{"formula": "monoclinic ZrO2", "sg": "P2_1/c", "case": "antimony at the zirconium position, net magnetization 0 μB (q = +1), 1 μB (q = 0)", "xc": "DD-r2SCAN", "remark": "one charge is never the lowest (negative U); the host also self-traps holes; such values missed their lab check", "photon energy of vertical emission on hole capture at charge 0, if radiative [eV]": 2.45, "Franck-Condon photoionization energy for hole release from charge +1 [eV]": 5.51}
{"formula": "4H-SiC", "sg": "P6_3mc", "case": "defect pair of a silicon monovacancy and magnesium at the silicon position, first defect on the hexagonal (h) and second on the cubic (k) Si site, net magnetic moment 2 μB when the charge is -2 and 3 μB when it is -3", "xc": "HISS", "remark": "the same atoms are lower as another defect; the spin is unsure; may be a broken-symmetry spin state; the pair isn't bound at some charges; such values missed their lab check", "vertical photoluminescence energy for electron capture at charge -2 [eV]": 0.81, "vertical photoionization energy for electron emission from charge state -3 [eV]": 1.39, "photon energy of vertical emission on hole capture at charge -3, if radiative [eV]": 2.29, "Franck-Condon photoionization energy for hole release from charge -2 [eV]": 2.87}
{"formula": "m-HfO2", "case": "interstitial tungsten atom, net magnetization 0 μB (q = +4), 1 μB (q = +3)", "xc": "HISS", "remark": "the spin is unsure; a lower electronic state was found; an unsure charge correction; the host also self-traps holes; such values missed their lab check", "photon energy of vertical emission on hole capture at charge +3, if radiative [eV]": 1.84, "Franck-Condon photoionization energy for hole release from charge +4 [eV]": 3.93}
{"formula": "bixbyite In2O3", "case": "cadmium at the indium position, at the In site with 6 O neighbors (average distance 2.19 Å), spin moment 1 μB in the 0 charge state and 0 μB in the -1 charge state", "xc": "DD-r2SCAN", "remark": "such values missed their lab check", "vertical photoluminescence energy for electron capture at charge 0 [eV]": 1.59, "vertical photoionization energy for electron emission from charge state -1 [eV]": 2.86}
{"formula": "anatase (TiO2)", "case": "chromium at the titanium position, net magnetization 1 μB (q = +1), 2 μB (q = 0)", "xc": "DFT-r2SCAN", "remark": "such energies were too low in their lab check", "vertical photoluminescence energy for electron capture at charge +1 [eV]": 0.55, "vertical photoionization energy for electron emission from charge state 0 [eV]": 2.36}
{"formula": "β-Si3N4", "sg": "P63/m", "case": "Al on Si's site next to Si on N's site, on the N site with 3 Si neighbours at a mean 1.73 Å, net spin 0 μB at charge +2 and 1 μB at charge +1", "xc": "HISS", "remark": "it has rearranged away from the named sites; one charge is never the lowest (negative U); such values missed their lab check", "vertical photoluminescence energy for electron capture at charge +2 [eV]": 2.63, "vertical photoionization energy for electron emission from charge state +1 [eV]": 6.28, "photon energy of vertical emission on hole capture at charge +1, if radiative [eV]": 0.34, "Franck-Condon photoionization energy for hole release from charge +2 [eV]": 3.99}
{"formula": "α-quartz GeO2", "sg": "P3_121", "case": "boron at the germanium position, μ_tot(q = +1) = 2 μB, μ_tot(q = 0) = 1 μB, q = 0 in a metastable atomic configuration", "xc": "HISS", "remark": "the same atoms are lower as another defect; such values missed their lab check", "vertical photoluminescence energy for electron capture at charge +1 [eV]": 4.09, "Franck-Condon photoionization energy for hole release from charge +1 [eV]": 2.82}
{"formula": "ordered Hf0.5Zr0.5O2", "sg": "Pc", "case": "gold at the hafnium position, net magnetization 0 μB (q = -1), 1 μB (q = -2)", "xc": "DFT-HSE06", "remark": "the host also self-traps holes; such energies were too low in their lab check", "photon energy of vertical emission on hole capture at charge -2, if radiative [eV]": 1.72, "Franck-Condon photoionization energy for hole release from charge -1 [eV]": 4.31}
{"formula": "α-GaN", "case": "defect pair of a gallium monovacancy and indium at the gallium position, μ_tot(q = -1) = 2 μB, μ_tot(q = -2) = 1 μB, q = -2 in a metastable atomic configuration", "xc": "DFT-HSE06", "remark": "such energies were too low in their lab check", "vertical photoluminescence energy for electron capture at charge -1 [eV]": 0.77, "vertical photoionization energy for electron emission from charge state -2 [eV]": 1.86, "photon energy of vertical emission on hole capture at charge -2, if radiative [eV]": 1.35, "Franck-Condon photoionization energy for hole release from charge -1 [eV]": 2.45}
{"formula": "diamond cubic Si", "sg": "Fd-3m", "case": "Pt on Si's site next to interstitial C, net spin 1 μB at charge +1 and 0 μB at charge 0, in a metastable form at charge 0", "xc": "HISS", "remark": "the same atoms are lower as another defect; a lower electronic state was found; such values missed their lab check", "vertical photoluminescence energy for electron capture at charge +1 [eV]": 0.68, "vertical photoionization energy for electron emission from charge state 0 [eV]": 0.91, "photon energy of vertical emission on hole capture at charge 0, if radiative [eV]": 0.51, "Franck-Condon photoionization energy for hole release from charge +1 [eV]": 0.75}
{"formula": "C", "sg": "Fd-3m", "case": "As on C's site next to interstitial H, net spin 1 μB at charge +1 and 0 μB at charge 0, in a metastable form at charge +1", "xc": "DD-r2SCAN", "remark": "the pair isn't bound at some charges; such values missed their lab check", "vertical photoluminescence energy for electron capture at charge +1 [eV]": 2.89, "vertical photoionization energy for electron emission from charge state 0 [eV]": 3.86, "photon energy of vertical emission on hole capture at charge 0, if radiative [eV]": 1.72, "Franck-Condon photoionization energy for hole release from charge +1 [eV]": 2.70}
{"formula": "zinc-blende ZnSe", "sg": "F-43m", "case": "gold at the zinc position, net magnetization 1 μB (q = 0), 0 μB (q = -1)", "xc": "DFT-HSE06", "remark": "such energies were too low in their lab check", "vertical photoluminescence energy for electron capture at charge 0 [eV]": 1.49, "vertical photoionization energy for electron emission from charge state -1 [eV]": 1.92, "photon energy of vertical emission on hole capture at charge -1, if radiative [eV]": 0.50, "Franck-Condon photoionization energy for hole release from charge 0 [eV]": 0.93}
{"formula": "beta-Ga2O3", "sg": "C2/m", "case": "C on O's site next to a vacancy of O, on the O site with 3 Ga neighbours at a mean 1.91 Å and the O site with 4 Ga neighbours at a mean 2.01 Å, net spin 1 μB at charge +1 and 0 μB at charge 0, in a metastable form at charge +1", "xc": "DD-r2SCAN", "remark": "one charge is never the lowest (negative U); the host also self-traps holes; such values missed their lab check", "photon energy of vertical emission on hole capture at charge 0, if radiative [eV]": 1.87, "Franck-Condon photoionization energy for hole release from charge +1 [eV]": 4.63}
{"formula": "zinc-blende GaAs", "sg": "F-43m", "case": "Ag on Ga's site, net spin 1 μB at charge -1 and 0 μB at charge -2", "xc": "HISS", "remark": "such values missed their lab check", "vertical photoluminescence energy for electron capture at charge -1 [eV]": 0.91, "vertical photoionization energy for electron emission from charge state -2 [eV]": 1.18, "photon energy of vertical emission on hole capture at charge -2, if radiative [eV]": 0.54, "Franck-Condon photoionization energy for hole release from charge -1 [eV]": 0.81}
{"formula": "InGaZnO4", "sg": "P2/m", "case": "N on O's site next to Sn on Ga's site, with its cations ordered, on the O site with 2 Ga + 2 Zn neighbours at a mean 2.03 Å, net spin 1 μB at charge +1 and 0 μB at charge 0, in a metastable form at charge 0", "xc": "DD-r2SCAN", "remark": "such values missed their lab check", "vertical photoluminescence energy for electron capture at charge +1 [eV]": 0.78, "vertical photoionization energy for electron emission from charge state 0 [eV]": 3.13, "photon energy of vertical emission on hole capture at charge 0, if radiative [eV]": 0.95, "Franck-Condon photoionization energy for hole release from charge +1 [eV]": 3.30}